First-principles data

Compound & Space group & Method & Remark & Excess enthalpy over a mechanical mixture of P63/mmc NbIr3 and P63/mmc FeIr3 [meV/atom] \\
\hline
Ir6FeNb & P-6m2 & AM05 & not the ground state; doubtful: it includes the strain energy of another functional's geometry & 31.39 \\